near-interface Mo vacancy in the amorphous HfO2/monolayer MoS2 stack, 3.1 Å inside the 1L-MoS2 from interface 2, site with 6 bonds to S by HSE06+D3(BJ) (remark: one site in one model; the carrier is trapped on other atoms nearby; not converged with the cell's size; this method missed its lab check) → vertical -1 → -2 transition level above the valence band maximum of monolayer MoS2 1.68 eV, structural relaxation energy after vertical charging, q = -1 to q = -2 0.23 eV, vertical -2 → -1 transition level above the valence band maximum of monolayer MoS2 1.24 eV, structural relaxation energy after vertical charging, q = -2 to q = -1 0.22 eV, mass-weighted structural difference between the equilibrium geometries in charge states -1 and -2 1.9 amu^½ Å